Computed values

Task: estimate the r²SCAN+rVV10 result for HfSbPS₆ (space group P1̄).
Answer: density 4.03 g/cm³, energy above competing phases 60 meV/atom and cohesive energy 4.25 eV/atom

Q: What does r²SCAN+rVV10 give for Ti₂CO₂ (space group C2/m)?
A: The density is 4.63 g/cm³, the energy above competing phases is 124 meV/atom, the cohesive energy is 6.98 eV/atom and the states at Fermi level is 0.31 per eV per atom.

Q: What does r²SCAN+rVV10 give for SnGe₂O₅ (space group P1̄)?
A: The density is 6.17 g/cm³, the energy above competing phases is 122 meV/atom and the cohesive energy is 4.91 eV/atom.

Q: What does r2SCAN give for freboldite (CoSe)?
A: The density is 7.32 g/cm³, the cohesive energy is 3.85 eV/atom and the states at Fermi level is 0.505 per eV per atom.
When it is measured, the density is 7.65 g/cm³ (hexagonal, 298 K) and the cohesive energy is 721 kJ/mol (heats of formation).

Q: What does r2SCAN give for Ca₂HfRuO₆ (space group Cc)?
A: The density is 6.29 g/cm³, the energy above competing phases is 17 meV/atom and the cohesive energy is 6.23 eV/atom.

Q: What does r²SCAN+rVV10 give for Nb₂MoTe₄ (space group P6₃/m)?
A: The density is 7.37 g/cm³, the energy above competing phases is 29 meV/atom and the cohesive energy is 4.67 eV/atom.

Task: estimate the r²SCAN+rVV10 result for TiIr₂O₇ (space group Pnna).
Answer: density 8.63 g/cm³, energy above competing phases 78 meV/atom, cohesive energy 5.54 eV/atom and states at Fermi level 0.18 per eV per atom

Q: What does r2SCAN give for KMnO₄ (space group Pnna)?
A: The density is 2.60 g/cm³, the energy above competing phases is 41 meV/atom and the cohesive energy is 4.12 eV/atom.
As measured, KMnO4 (Pnma) has a density of 2.7 g/cm³ (given as specific gravity) and a cohesive energy of 2203.8 kJ/mol (enthalpy of atomisation at 298.15 K).

Task: estimate the r²SCAN+rVV10 result for ordered Ba₀.₅Ca₀.₅In₂BiSb (space group R3̄m).
Answer: density 6.24 g/cm³, energy above competing phases 18 meV/atom, cohesive energy 3.11 eV/atom and states at Fermi level 0.02 per eV per atom

Task: estimate the r²SCAN+U result for Lu₂CuNiO₅ (space group Pmc2₁).
Answer: density 8.03 g/cm³, energy above competing phases 211 meV/atom and states at Fermi level 0.14 per eV per atom

Task: estimate the r²SCAN+rVV10 result for ReSeS (space group P1̄).
Answer: density 8.39 g/cm³, energy above competing phases 26 meV/atom and cohesive energy 5.14 eV/atom

Task: estimate the r²SCAN+rVV10 result for Li₂CaF₄ (space group I422).
Answer: density 2.85 g/cm³, energy above competing phases 160 meV/atom and cohesive energy 4.79 eV/atom